Measurements on unstrained LaAlO3 (perovskite, R-3c) find a band gap of 5.6 eV. According to HSE06@PBE, cubic lanthanum aluminium oxide [Pm-3m] (uniaxial strain ε = -1.6% along [111]) has a computed minimum direct energy gap of 5.232 eV.

At the GW (G0W0@PBE) level, cubic lead(II) titanate [Pm-3m] shows a computed minimum direct energy gap of 2.833 eV.

At the HSE03 level, KScTi₂O₆ [I-42m] shows a computed minimum direct energy gap of 3.232 eV.

According to HSE06@PBE, Li2TaNbO6 [R-3] (-1% biaxial strain in the (0001) plane) has a computed minimum direct energy gap of 4.892 eV.

According to hybrid DFT (HSE06), ordered Si₀.₅Ge₀.₅ [P6₃mc] (ε_biax = -3% in the (11-20) plane) (remark: doubtful: the step to a band edge, which was taken from another method's bands, may not hold here) has a computed minimum direct energy gap of 0.692 eV.

At the LDA (VWN) level, CuBiSbCl [P3m1] (at p = 2 GPa) shows a computed minimum direct energy gap of 0.426 eV.

According to PBE0, ScInAlN₃ [P3m1] (constrained to the ScGaAlN₃ lattice) has a computed minimum direct energy gap of 4.349 eV.

In experiments on unstrained BeTe (F-43m), the smallest direct gap is 4.1 eV (298 K). According to DFT (PBEsol), wurtzite beryllium telluride (+1.5% biaxial (0001) strain at constant perpendicular cell length) has a computed minimum direct energy gap of 2.522 eV.

At the HSE06@PBE level, Ga₅AlAs₆ [P-4m2] (at p = 6 GPa) shows a computed minimum direct energy gap of 1.913 eV.

Experimentally, unstrained WO3 (P21/c) has a smallest direct gap of 3.5 eV (direct optical gap, photoelectrochemical). At the DFT (PBE) level, WO3 [P1] (-2.25% biaxial strain in the (001) plane) shows a computed minimum direct energy gap of 2.741 eV.

At the HSEsol level, Li5HfP3 [C2/c] shows a computed minimum direct energy gap of 1.710 eV.

At the B3LYP level, Ga3PAsSb [Imm2] (on the lattice of In3PAsSb) (remark: doubtful: the run may have ended in a false, metastable or unconverged electronic or spin state) shows a computed minimum direct energy gap of 0.330 eV.